At the LDA level, Ge4 S2 Se1 Te1 (Pm, monoclinic) shows a Voigt–Reuss–Hill shear modulus of 24.67 GPa, an aggregate Young's modulus Y (VRH) of 61.49 GPa and a Hill-averaged Poisson ratio of 0.246. At the PBE level, an As-on-Te substitution (AsTe) (site 1 of 6) in a sheet of Bi1 Sb3 Te6 (1/12 substitution) shows a substitutional energy of 0.9 eV. According to HSE06, Bi1 Br1 Cl5 Cs2 In1 (I4mm, tetragonal) has a calculated band gap of 1.9 eV. At the PBE level, Pt2Ni2Ga3Al3 (Pm) shows an average volume per atom of 15 Å³/atom. According to revPBE, a Se-on-N substitution (SeN) (next to 5 Hf and 1 Zr) in Hf5 N6 Zr1 (C2/m, monoclinic) (Se doping level: 16.7%) has a N(E) within ~0.4 eV of EF of 0.333 states/eV per atom. According to WC, the cobalt titanium trioxide (0001) surface (R-3, rhombohedral) (t_film = 9.2 Å) has a N(E) within ~0.2 eV of EF of 0.653 states/eV per atom, a spin polarisation of the electronic states near the Fermi level of -100 % and a largest single-site spin moment (m_max) of 2.511 μB. At the PBE0 level, a Ti-on-Sb substitution (TiSb) in tetradymite-type Sb2SeTe2 (R-3m, rhombohedral) (Ti doping level: 12.5%) shows a net spin magnetic moment per cell of 1 μB and a largest single-site spin moment (m_max) of 0.869 μB. According to PBE, the (100) surface of CoPtNi (Imm2) (5.3 Å film) has an E_surf of 2.1 J m-2. At the AM05 level, a Sn-on-As substitution (SnAs) (next to 4 Ga) in Al1 As2 Ga2 P1 (P3m1, trigonal) (1/8 substitution) (remark: doubtful: it includes the strain energy of another functional's geometry) shows a substitutional energy of 1.6 eV. According to PBEsol, the chalcopyrite CuBS2 (110) surface (t_film = 5.3 Å) has an E_vac − E_CBM of 4.6 eV. According to MACE-MPA-0+D3(BJ) (machine-learned potential), a neutral O self-interstitial (O(i)) in alpha-tellurium(IV) oxide (P41212, tetragonal) (O-rich limit, 24-atom supercell) has a ΔEf of 0.9 eV. According to LDA, a neutral O interstitial defect (O(i)) in Mo1 Se4 Zr1 (P-6m2, hexagonal) (calculated in a cell of 24 atoms) has a N(E) within ~0.4 eV of EF of 0.162 states/eV per atom. At the PBEsol level, Al3 As1 In5 P1 Sb6 (Pm, monoclinic) (remark: doubtful) shows a Voigt–Reuss–Hill shear modulus of 24.16 GPa, an aggregate Young's modulus Y (VRH) of 62.29 GPa, a Hill-averaged Poisson ratio of 0.289, an empirical-model Hv of 3.649 GPa, an isotropic aggregate VP of 3.992 km s⁻¹ and a transverse acoustic velocity vT in polycrystalline form of 2.175 km s⁻¹. At the r2SCAN level, La5 O14 Ta2 Y1 (C2/m, monoclinic) (remark: doubtful) shows an electron effective mass of 1.50 m_0. At the SevenNet-l3i5 (machine-learned potential) level, the neutral Si vacancy (VSi) (site 1 of 2) in O8 Si2 Ta1 Y1 (I-4m2, tetragonal) (vs. pure elements, 36 atoms/cell) (remark: doubtful) shows a ΔEf of 13.1 eV. At the r2SCAN level, a (001) film of CsI (about 12 Å thick, with Ag for the outermost Cs) shows an average nearest-neighbor distance ⟨dNN⟩ of 3.206 angstrom, a vertical height h between the lowest and highest atoms of 7.124 angstrom and a substituent–host nearest-neighbor distance in the film of 2.849 angstrom. Measurements on TiO2 (P42/mnm) find a band gap of 3.0 eV (rutile, bulk). At the HSE06 level, rutile TiO2 (P42/mnm) shows a calculated largest energy gap near the Fermi level of 3.368 eV and a calculated E_LUMO − E_HOMO of 3.368 eV. According to r²SCAN+rVV10, the (11-20) surface of InAlPAs (R3m) (12.2 Å film) has an ionization potential (IP) of 5.4 eV. According to optB88-vdW, ordered Zn0.25Cd0.75O (Pm-3m, cubic) (remark: doubtful) has a N(E) within ~0.4 eV of EF of 0.042 states/eV per atom. According to PBE+D3(BJ), the (0001) surface of Au3Mg2 (P-3m1) (11.2 Å film) (remark: doubtful: it includes the strain energy of another functional's geometry) has an E_surf of 1.1 J m-2. At the PET-OMat-S (machine-learned potential) level, Cd2 Hg2 S5 Zn1 (Imm2, orthorhombic) shows a Voigt–Reuss–Hill shear modulus of 18.68 GPa, an aggregate Young's modulus Y (VRH) of 50.27 GPa, a Hill-averaged Poisson ratio of 0.346, an isotropic aggregate VP of 3.756 km s⁻¹, a transverse acoustic velocity vT in polycrystalline form of 1.823 km s⁻¹ and a Debye temperature ΘD from the average sound velocity of 208.1 K. At the HSE06 level, cesium hexafluorotitanate(IV) (P-3m1, trigonal) shows a calculated band gap of 7.1 eV. According to SCAN, a two-dimensional crystal of boron nitride (P-6m2, hexagonal) (3 layers thick) has an ionization potential (IP) of 6.0 eV. At the r²SCAN+D3(BJ) level, the lanthanum orthoantimonate (100) surface (Pbcn, orthorhombic) (t_film = 8.1 Å) shows an E_surf of 1.5 J m-2.